Simulation summary

DFT-PBEsol gives wurtzite GaN with Lu on 33.3% of the cation sites (stress-free, one quasi-random Ga32Lu16N48 cell) (remark: not checked against measurements) a lattice parameter a of 3.359 Å and a lattice constant c of 5.266 Å.
DFT-HSE06 gives B on Si's site next to O on N's site in beta-Si3N4 in P63/m (charge -1, spin 1/2, on the N site with 3 Si at a mean 1.74 Å, about C1 symmetry) (remark: this charge is never the stable one) a sum of B atomic spin populations of 0.49 electrons, a sum of N atomic spin populations of 0.24 electrons, a sum of O atomic spin populations of 0.01 electrons and a sum of Si atomic spin populations of 0.26 electrons.
B2GP-PLYP-D3(BJ)//ωB97X-D3(BJ) gives the gas-phase dissociative electron attachment e⁻ + AuMe(CNMe) → Au(CNMe)⁻ (as loosely held pieces) + CH3 (CNMe: methyl isocyanide) (remark: not checked against measurements) a thermodynamic threshold (T = 0 K) of 1.78 eV.
transition-state theory on r2SCAN on r2SCAN+rVV10 geometries gives one Kr atom in H-containing amorphous SiOCN (11 at.% H, simulated as Si40O40N18C10H14) (remark: not checked against measurements; the glass is a bond-switching model; may hold only below about 10^4 Pa; uncertain by an order of magnitude or more; a real film may be far more permeable) a log₁₀[P/(mol m⁻¹ s⁻¹ Pa⁻¹)] for the dilute gas at 25 °C, 5-cell median of -45.2.
DFT-r2SCAN gives the fcc Cu(111) / Ti-terminated C49 TiSi2(010) junction (bottom-up layer order, 16:7 surface-cell ratio, up to 0.5% applied strain, close-packed rows parallel) (remark: this method missed its lab check; an idealized interface) a Cu/TiSi2 work of adhesion, Cu lower and TiSi2 upper of 2.54 J/m².
harmonic transition-state theory on RPBE//rev-vdW-DF2 gives the reaction Ir(C2H4)2(acac)* → Ir(CH3C(O)CC(CH3)O)(C2H4)2* + H* on Ir(111) (acac: acetylacetonate) (remark: it probably has a faster way to split) a log10 kb (s⁻¹ per site, unit coverages) at 300 °C of 4.2 and a log10 of the reactive uptake coefficient per gas-surface collision at T = 300 °C of -12.9.
RPBE//rev-vdW-DF2 predicts that MoO(OH)I2* → MoO2I2* + H* on Mo(110) has an energy barrier for the surface reaction from the adsorbed initial state of 0.55 eV.
CCSD(T)//PBE0-D3(BJ) predicts that the gas-phase reaction BHMe2 → BMe2 + H (remark: not checked against measurements) has a bond dissociation energy at 298 K (as an enthalpy) of 433.7 kJ/mol.
r2SCAN+rVV10//rev-vdW-DF2 predicts that AlH(CH3)2* on Al/Co-terminated CoAl(110) (remark: the same calculation in rev-vdW-DF2 missed its lab check; some starts fell apart, so it may be short-lived; the slab's lower magnetic state isn't used) has an adsorbate binding energy (negative = attractive) of -2.85 eV and an E_f [reference phases: Al(s), CH4(g), H2(g)] of -0.90 eV.
DFT-r2SCAN gives the recoil ejection of Br from the surface of Si(111), with one H on each top Si atom, then modified (H replaced by Br: 7.8 per nm²) (kick along the outward normal to the Br atom, which has 1 Br-Si bond to the surface and is outermost, 1.15 nm² cell at 0 K) (remark: this method missed its lab check on differences between elements' cohesive energies) an energy to remove a neutral Br atom to infinity without relaxation of 3.43 eV.
r2SCAN+rVV10 gives the reaction H* + H* → H2(g) (recombinative desorption) at neighbouring atoms of two dimers in one row (Si-H and Si-H) on H-covered Si(001)-2×1, with one Sb atom in the nearest like top site that isn't bonded to the site (no H bonded to Sb, surface unit cell of 2.36 nm²) a R(H-H) in the transition-state geometry, new bond of 0.80 Å, a TS bond length of the shorter of the two Si–H bonds that are cleaved of 2.27 Å, a transition-state interatomic distance of the Si–H bond broken in the reaction, larger of two values of 2.28 Å and a lower bound on ν‡ (imaginary mode, absolute value) of 338 cm^-1.
r2SCAN ΔSCF predicts that an O atom (neighbours Ga at 1.80 Å (which has 4 O), Ga at 1.90 Å (4 O), Zn at 2.01 Å (5 O); 3.42 Å from the defect) at an O vacancy holding two H (charge 0; as two H on metals; the missing O was bonded to 4 In; nearest metals In at 2.1 Å, In at 2.3 Å, In at 2.3 Å, In at 2.5 Å and Zn at 3.5 Å) in a-InGaZnO4 at a low density of 5.53 g/cm³ (remark: not checked against measurements; a learned potential made the glass; the structure isn't a minimum in HSE06) has an O 1s core-level binding energy shift relative to the O average in the defect-free film of -0.08 eV.